## Ru impurity at the bcc-Mo Σ11(332)[1-10] STGB, 0.93 nm² per solute atom
RPBE results
remark: only its sign in r2SCAN was checked against measurements
change in Griffith work of interfacial separation per solute atom (Rice-Wang, negative if embrittling), solute at the energetically preferred site on either fracture surface: 0.42 eV

## LuRh3B2 (P6/mmm)
DFT-PBEsol results
remark: not checked against measurements
ρλ along the a axis at constant λ: 32.2 ×10⁻¹⁶ Ω m²
resistivity–mean free path product for transport along c, constant-λ approximation: 5.60 ×10⁻¹⁶ Ω m²
product of bulk resistivity and electron mean free path, averaged over current directions, with constant mean free path: 12.5 ×10⁻¹⁶ Ω m²

## RuAl (Pm-3m), free-standing 1.33 nm diameter [111] nanowire, 54 atoms per repeat, as Al27Ru27
DFT-r2SCAN results
remark: magnetic here, unlike the bulk, perhaps spuriously
average bond length change upon relaxation from the ideal cut: -1.0 %
maximum transverse internuclear separation d_max in the wire: 11.9 angstrom

## an extra Rh atom in amorphous HfSiO4, charge +1, mean over cells
DFT-r2SCAN results
remark: a learned potential made the glass
Bader net charge qB of Rh at the top of the migration barrier: 0.68 e
total magnetic moment at the transition state of migration: 2 μB
shortest interatomic distance to Rh at the migration transition state: 2.12 angstrom
host strain energy at the saddle point of the hop: 0.85 eV

## pristine NiAl (110) facet, O atom (bonded to 2 O) of intact adsorbed O3, adsorption density 1.08 nm⁻²
r2SCAN on r2SCAN+rVV10 geometries results
remark: at best metastable, as a reacted form is lower
Q_Bader of O (ground state): -0.06 e
net Bader charge of the core-ionized oxygen atom, core-hole charge included: -0.09 e
gain in QTAIM electron population of the adsorbate due to the core hole (exaggerates the charge transfer): 0.96

## reaction Al(N(CH3)2)* → Al* + N(CH3)2* on Al-terminated γ-TiAl(110)
r2SCAN+rVV10//rev-vdW-DF2 results
remark: the same calculation in rev-vdW-DF2 missed its lab check; the slab's lower magnetic state isn't used
forward activation barrier from the adsorbed reactant: 1.17 eV

## m-HfO2, substitutional bromine on the oxygen site (Br_O), O site with 3 Hf ligands, mean bond length 2.08 Å, net spin moment 0 μB when the charge is +1 and 1 μB when it is 0
HISS results
remark: the host also self-traps holes; such values missed their lab check
vertical emission energy for radiative capture of a hole by the defect in charge state 0: 4.91 eV

## B-Ta2O5, substitutional phosphorus on the tantalum site (P_Ta), μi = μi(pure element) for every species
r2SCAN with HSE06 band edges results
remark: not checked against measurements
defect formation energy at mid-gap: 4.10 eV
most stable charge state with the Fermi level at midgap: 0.00 e

## reaction W(N(CH3)2)* → W* + N(CH3)2* on Si-terminated tetragonal WSi2(112)
rev-vdW-DF2 results
remark: this method missed its lab check; the saddle has no imaginary mode on a rigid slab; the barrier may be too low, as DFT didn't follow the whole path
forward activation barrier from the adsorbed reactant: 1.23 eV

## second transition state of attack by aqueous H3PO4 with H3O⁺ on the SiO2 model cluster Si(OSiH3)F2-OSiH3 (Si–O cleavage pathway), 3 further explicit waters, etchant at 1 mol/L, its parts already together, associative path; at this point: H transfer
B3LYP-D4/C-PCM results
length of the Si–O bond to the leaving group: 1.639 angstrom
abs(ν_imag): 469 cm-1

## lone chromium atom on a free-standing one-layer 1T-TiS2 membrane with two S vacancies, one in each face and as near each other as possible
rev-vdW-DF2 on r2SCAN+rVV10 geometries results
remark: not checked against measurements; the empty opening is metastable; assumes that the spin changes freely; a lower state that displaces an atom of the sheet isn't counted; a site away from the opening is lower
cross-layer diffusion barrier from the global-minimum site: 1.20 eV

## the reaction OSiO* → SiO* + O* on Al-terminated θ-CuAl2(001)
harmonic transition-state theory on rev-vdW-DF2 results
remark: this method missed its lab check on barriers
lg(k_rev/s⁻¹) at 300 °C, site-normalised, unit coverages: 5.9